First-principles data

DFT-r2SCAN run on monoclinic ZrO₂ [P2₁/c, #14], Al_Zr-N_O associate (remark: Al_Zr–N_O(+6) has rearranged away from the named sites; Al_Zr–N_O(+6) may not be converged; the host may rearrange around Al_Zr(+1)) finished: complex binding energy (Al_Zr[+1] + N_O[+5] -> (Al_Zr-N_O)[+6], positive = bound) = 2.80 eV